Computed values

[HSE] HfCo4As2 (P4_2/mnm), (100) facet, film thickness 7.0 Å (remark: doubtful): work function Φ = 4.7 eV
[GGA-PBEsol] Co2PdNi (P-6m2), (11-20) facet, film thickness 3.8 Å: work function Φ = 4.7 eV
[GGA-PBEsol] Mn4NiAuN2 (P-6m2), (11-20) facet, film thickness 4.2 Å (remark: doubtful): work function Φ = 4.4 eV
[r2SCAN-L] V5Ge (Cmmm), (010) surface, 18.4 Å film: work function Φ = 4.9 eV
[r²SCAN] YScAuAg (F-43m), (110) facet, film thickness 4.9 Å: work function Φ = 3.4 eV
[BEEF-vdW] Nb6Ni7, (10-11)-oriented film, ≈8 Å thick, Nb → Ta substitution at the outermost Nb sites: work function Φ = 4.4 eV
[WC] AlNbC2 (R-3m), (11-20) surface, 7.8 Å film: work function Φ = 4.5 eV
[r2SCAN+D3(BJ)-ATM] Pd2P (Fm-3m), (111) facet, film thickness 16.3 Å: work function Φ = 4.3 eV
[DFT-LDA] TiGe2 (P6_222), (0001) facet, film thickness 11.3 Å: work function Φ = 4.1 eV
[GGA-PBEsol] LaRu2Sb2, (101) film, about 8 Å thick (on the ordered crystal's own axes), with Bi for the outermost Sb: work function Φ = 4.3 eV
[GGA-PBEsol] SrMgNiGa (R3m), (11-20) facet, film thickness 4.2 Å: work function Φ = 3.3 eV
[DFT-LDA] ScPdIn2 (Cmcm), (001) surface, 14.5 Å film: work function Φ = 4.0 eV
[DFT-LDA] TiAlV2C4 (C2/m), (010) surface, 7.4 Å film: work function Φ = 4.7 eV
[GGA-PBEsol] Mn3B4 (Immm), (100) facet, film thickness 7.3 Å: work function Φ = 4.9 eV
[BLYP] CoPtNiSi3 (R3m), (11-20) facet, film thickness 7.4 Å (remark: doubtful: the cells may differ in a second way, such as a distortion that only some of them made, so their differences needn't come from the stated change): work function Φ = 4.5 eV
[HSE] Zr2WVC4 (R3m), (11-20) facet, film thickness 6.3 Å: work function Φ = 3.5 eV
[HSE] RhPd (P3m1), (11-20) facet, film thickness 9.5 Å: work function Φ = 4.8 eV
[r²SCAN] Ir8Ni (I4/mmm), (100) surface, 8.1 Å film: work function Φ = 4.8 eV
[optPBE-vdW] Sc3PdGe3 (C2/m), (100) facet, film thickness 9.5 Å: work function Φ = 3.9 eV
[r²SCAN] Ru3RhAl4 (I4/mmm), (100) surface, 6.3 Å film: work function Φ = 4.8 eV
[MGGAC] TiPtAuCu (I-4m2), (100) surface, 5.8 Å film: work function Φ = 4.9 eV
[GGA-PBEsol] Ni2AgSi, (110)-oriented film, ≈8-Å-thick layer with the outermost Ag substituted by Cu, indices in the ordered crystal's lattice basis: work function Φ = 4.7 eV
[optB88-vdW] BaMo3Te3, (0001) film, about 11 Å thick: work function Φ = 3.5 eV
[HSE] Y2Pd2In (P4/mbm), (100) facet, film thickness 15.3 Å: work function Φ = 3.2 eV